Simulation summary

the reaction NH3* → NH2* + H* on Ru(0001) precovered with 1.3 cod per nm², 1.59 nm² cell, cod: 1,5-cyclooctadiene by optB88-vdW//rev-vdW-DF2 (remark: not checked against measurements) → reaction energy E_rxn, non-interacting separate adsorbates -0.20 eV
amorphous oxide with a metal composition of In:Ga:Zn = 3:2:1, 24 Ga atoms, defect-free, quenched sample 7 by HSE06 on r2SCAN geometries (remark: such values missed their lab check; a learned potential made the glass) → average absolute nuclear quadrupole coupling constant C_Q of ⁷¹Ga across all sites 16.6 MHz, magnitude of the ⁷¹Ga quadrupole coupling constant C_Q averaged over the 14 atoms with 4 O nearest neighbors 17.2 MHz, magnitude of the ⁷¹Ga quadrupole coupling constant C_Q averaged over the 10 atoms with 5 O nearest neighbors 15.8 MHz
β-Si3N4(0001) with 6.0 NH2 and 6.0 NH per nm², band of the Si-N stretch of NH2 bonded to Si (mixed with the motion of the slab's own bonds; rock of NH2 bonded to Si; 5 modes per cell) at the reacting site after the step N-H* + HfI4 → N-HfI3* + HI, 1.5 nm² cell by GGA-PBEsol (remark: not checked against measurements; the product may have lower forms; rough, from few k-points) → I_IR per cell (in-plane, x + y) 430 km/mol
zinc-blende GaAs (space group F-43m), Sn on As's site, charge 0, spin 1/2, about C1 symmetry, nucleus: Ga with 3 As at 2.45 to 2.46 Å and 1 Sn at 2.54 Å, 2.54 Å from the atom with the most spin by r2SCAN on HSE06 geometries (remark: probably depends on the cell's size; sensitive to the k-mesh; rough, as it's sensitive to the k-mesh; the isotropic part lacks core polarization; in a test radical the isotropic part was over 25% off the all-electron value) → Fermi contact term for ⁶⁹Ga -33.2 MHz, ⁶⁹Ga anisotropic hyperfine parameter b (A∥ = a + 2b) -1.05 MHz